DFT results

Ti3NbPb2C2 (P3m1, no. 156) was studied in anisotropic Eliashberg theory in PBEsol, where its superconducting temperature by anisotropic Eliashberg theory equals 3.5 K. NaGaSi (P4/nmm) was studied in anisotropic Eliashberg theory in PBEsol, where its superconducting temperature by anisotropic Eliashberg theory equals 0.4 K. Within anisotropic Eliashberg theory in PBEsol, LuRhH3 (Pm-3m) is found to have a superconducting temperature by anisotropic Eliashberg theory of 5.1 K. PdCuBe2 (P4/mmm, no. 123) was studied in anisotropic Eliashberg theory in PBEsol, where its superconducting temperature by anisotropic Eliashberg theory equals 0.2 K.